DFT results

compound, system, functional, remark, d_Al-O [Å], shortest Al(adsorbate)–O(surface) bond length [Å], d_max(Al–O) to the surface [Å], z coordinate relative to the highest non-hydrogen atom of the slab without adsorbate [Å]
"hydroxylated α-Al2O3(0001), with 15.3 bridging OH per nm²", "Al atom (in C6H14AlO2; bonded to 2 O, and to 3 O of the surface) of the adsorbed product of the step O-H* + Al(OiPr)3 → O-Al(OiPr)2* + iPrOH, coverage 0.73 per nm²", r2SCAN+rVV10, the product may have lower forms, 1.80, 1.73, 2.00, 1.0